compound  space group  case  observed  theory  remark  result
hafnium nickel phosphide (HfNiP)  P-6m2  -  -  r²SCAN  without LO-TO splitting  ω_max(Γ) 451 cm⁻¹
TiNb2V2N5  P3m1  -  -  PET-OMAD-S (machine-learned potential)  -  C44 182.3 GPa; polycrystalline Poisson's ratio ν (Hill average) 0.219; longitudinal wave velocity of the polycrystalline aggregate 8.936 km s⁻¹; polycrystalline transverse sound velocity 5.361 km s⁻¹; Debye temperature from elastic wave velocities 832.4 K
Cs2SeF2Br4  I4/mmm  -  -  PBEsol  -  electron effective mass m* 0.59 m₀
calcium lanthanum tin oxide (CaLa2SnO)  P4/mmm  -  -  SevenNet-l3i5 (machine-learned potential)  -  C44 28.80 GPa; polycrystalline Poisson's ratio ν (Hill average) 0.334; longitudinal wave velocity of the polycrystalline aggregate 3.803 km s⁻¹; polycrystalline transverse sound velocity 1.898 km s⁻¹; Debye temperature from elastic wave velocities 216.8 K
rubidium platinum selenide (Rb2PtSe2)  Immm  (100)-plane biaxial strain: +1.2%  -  PBEsol  -  low-frequency dielectric constant 10.0
hexagonal ZnS  -  -1.5% [1-100] uniaxial strain  unstrained ZnS (2H, P63mc): band gap 3.91 eV (2 K, gap at Gamma)  M05-2X  -  calculated E_gap 5.76 eV
intermetallic Zr2Ir  I4/mcm  +3% [100]/[001] shear strain  -  r²SCAN  -  lowest zone-center optical phonon frequency (negative if imaginary) 82.93 cm⁻¹
half-Heusler HfRhAs  -  -  -  PET-OMAD-S+D3(BJ) (machine-learned potential)  -  GH 59.41 GPa; E_VRH 160.2 GPa; C11 233.7 GPa; C12 146.5 GPa; C44 73.06 GPa; polycrystalline Poisson's ratio ν (Hill average) 0.348
Mn4Pd3Cu  P4/mmm  -  -  HISS  not the ground state  calculated E_gap 0.00 eV
ZrTiNSe  P-6m2  -  -  MACE-MPA-0 (machine-learned potential)  -  C44 80.95 GPa; polycrystalline Poisson's ratio ν (Hill average) 0.287; longitudinal wave velocity of the polycrystalline aggregate 6.014 km s⁻¹; polycrystalline transverse sound velocity 3.286 km s⁻¹; Debye temperature from elastic wave velocities 445.2 K
lithium indium sulfide (LiInS2)  Pmn2_1  -  LiInS2 (orthorhombic, Pna21): density 3.54 g/cm³  r²SCAN  -  crystallographic density Dx 3.354 g/cm3; mean nearest-neighbour (NN) spacing 2.406 Å; lattice constant a 4.037 Å; unit-cell parameter b 8.141 Å; unit cell dimension c 5.601 Å; average Li-site bond length (4 nearest neighbors) 2.443 Å
SnGe2SiTe8  P-4  -  -  PBEsol  without LO-TO splitting  ω_max(Γ) 358 cm⁻¹